Compound	Space group	Case	Functional	Result
ordered In₀.₅Sc₀.₅N	#8	-	DFT (PBEsol)	lowest optical-branch frequency at the BZ center (negative for an imaginary mode) 84.91 cm⁻¹; relative permittivity ε_r (electronic contribution, averaged over directions) 6.817; static refractive index n(0) averaged over directions 2.611
SnGeSe2	R-3m	+3.6% uniaxial strain along [11-20]	PET-OMat-S (machine-learned potential)	lowest optical-branch frequency at the BZ center (negative for an imaginary mode) -95.95 cm⁻¹
4H-copper	-	-	EAM (force field)	lowest optical-branch frequency at the BZ center (negative for an imaginary mode) 75.73 cm⁻¹
Al₂GaInN₄	#156	-	DFT (PBE)	lowest optical-branch frequency at the BZ center (negative for an imaginary mode) 82.85 cm⁻¹
ordered Sn₀.₅Ge₀.₅Te	#6	-	DFT (PBEsol)	lowest optical-branch frequency at the BZ center (negative for an imaginary mode) 40.15 cm⁻¹
Cs2LiAsBr6	P4/mmm	-	SevenNet-0 (machine-learned potential)	lowest optical-branch frequency at the BZ center (negative for an imaginary mode) -136.9 cm⁻¹
Cu₂Li₃SbO₆	#12	-	PET-OMat-S (machine-learned potential)	lowest optical-branch frequency at the BZ center (negative for an imaginary mode) 71.43 cm⁻¹
CuAu-ordered GaAlAs2	P-4m2	+2% uniaxial strain along [001]	RPBE+D3	lowest optical-branch frequency at the BZ center (negative for an imaginary mode) 84.07 cm⁻¹
CrW₂O₉	#65	-	PET-OMat-S (machine-learned potential)	lowest optical-branch frequency at the BZ center (negative for an imaginary mode) -407.7 cm⁻¹
ordered W₀.₅Mo₀.₅S₂	#187	-2% [11-20] uniaxial strain	PBE+D3(BJ)	lowest optical-branch frequency at the BZ center (negative for an imaginary mode) 33.51 cm⁻¹
antiperovskite Ca₃SbN	-	under uniaxial strain of +2% in the [110] direction, other dimensions fixed	PET-OMat-S (machine-learned potential)	lowest optical-branch frequency at the BZ center (negative for an imaginary mode) 94.15 cm⁻¹
GeGa₄Te₇	#164	-	rVV10	lowest optical-branch frequency at the BZ center (negative for an imaginary mode) -56.36 cm⁻¹
BaSrV2O6	Fm-3m	-	PET-OMat-S (machine-learned potential)	lowest optical-branch frequency at the BZ center (negative for an imaginary mode) -680.5 cm⁻¹
Zn₂CdPtSc₂	#38	-	PET-OMAD-S (machine-learned potential)	lowest optical-branch frequency at the BZ center (negative for an imaginary mode) 39.41 cm⁻¹
Al₅CuCo	#8	-	SevenNet-l3i5 (machine-learned potential)	lowest optical-branch frequency at the BZ center (negative for an imaginary mode) 113.5 cm⁻¹
Na₂HCl	#166	+0.5% biaxial strain parallel to (10-10)	PBEsol+D3(BJ)	lowest optical-branch frequency at the BZ center (negative for an imaginary mode) 150.6 cm⁻¹